Simulation summary

platinum triiodide in C2/c by r2SCAN with spin–orbit coupling => band gap Eg including spin-orbit coupling (r2SCAN) 0.42 eV
ZnRaO2 in P3121 by r2SCAN with spin–orbit coupling => band gap Eg including spin-orbit coupling (r2SCAN) 2.37 eV
Rb3HCl2 in P-3m1 by r2SCAN with spin–orbit coupling => band gap Eg including spin-orbit coupling (r2SCAN) 3.85 eV
AcCaAsH2 in Cmcm by r2SCAN with spin–orbit coupling => band gap Eg including spin-orbit coupling (r2SCAN) 0.72 eV
Ba8HfTi7O24 in I4mm by r2SCAN with spin–orbit coupling => band gap Eg including spin-orbit coupling (r2SCAN) 2.25 eV
Ac4N2Te2Se in C2/m by r2SCAN with spin–orbit coupling => band gap Eg including spin-orbit coupling (r2SCAN) 1.09 eV
PtZnBi2O6 in P21/c by r2SCAN with spin–orbit coupling => band gap Eg including spin-orbit coupling (r2SCAN) 1.44 eV
BiLa3Te6 in Cmc21 by r2SCAN with spin–orbit coupling => band gap Eg including spin-orbit coupling (r2SCAN) 0.53 eV
C9H6FeO8 in P-1 by r2SCAN with spin–orbit coupling => band gap Eg including spin-orbit coupling (r2SCAN) 2.52 eV
C18H28F6O6Zn in P-1 by r2SCAN with spin–orbit coupling => band gap Eg including spin-orbit coupling (r2SCAN) 3.19 eV
GaCd2CuS4 in Cm by r2SCAN with spin–orbit coupling => band gap Eg including spin-orbit coupling (r2SCAN) 0.27 eV
Tl5AtCl4 in C2/m by r2SCAN with spin–orbit coupling => band gap Eg including spin-orbit coupling (r2SCAN) 1.86 eV
Ti6Sr2O11N2 in Cm by r2SCAN with spin–orbit coupling => band gap Eg including spin-orbit coupling (r2SCAN) 2.18 eV
BaC2O4·2H2O in P21/c by r2SCAN with spin–orbit coupling => band gap Eg including spin-orbit coupling (r2SCAN) 3.78 eV
KFrH4 in P1 by r2SCAN with spin–orbit coupling => band gap Eg including spin-orbit coupling (r2SCAN) 3.16 eV
Rb2PbF6 in P-3m1 by r2SCAN with spin–orbit coupling => band gap Eg including spin-orbit coupling (r2SCAN) 4.39 eV
RhMgRbF6 in Imma by r2SCAN with spin–orbit coupling => band gap Eg including spin-orbit coupling (r2SCAN) 1.83 eV
SnCs2Se3 in C2/m by r2SCAN with spin–orbit coupling => band gap Eg including spin-orbit coupling (r2SCAN) 2.27 eV
SrLiBS3 in Pnma by r2SCAN with spin–orbit coupling => band gap Eg including spin-orbit coupling (r2SCAN) 2.76 eV
SnFr2As2S6 in P-3m1 by r2SCAN with spin–orbit coupling => band gap Eg including spin-orbit coupling (r2SCAN) 0.63 eV
K3AsSe4 in Pnma by r2SCAN with spin–orbit coupling => band gap Eg including spin-orbit coupling (r2SCAN) 1.61 eV
CsGeON in Pca21 by r2SCAN with spin–orbit coupling => band gap Eg including spin-orbit coupling (r2SCAN) 3.28 eV
TaGaLi4O6 in C2 by r2SCAN with spin–orbit coupling => band gap Eg including spin-orbit coupling (r2SCAN) 4.67 eV
Cs2HgTiS4 in Fddd by r2SCAN with spin–orbit coupling => band gap Eg including spin-orbit coupling (r2SCAN) 2.79 eV